formula & symmetry & case & method & strain energy per atom [meV per atom] & stress along the uniaxial loading direction (positive for tension) [GPa] \\
\hline
rhombohedral SrAg2PbCl6 & No. 148 & +0.75% uniaxial strain along [1-100] & r2SCAN meta-GGA & 0.088 & 0.129 \\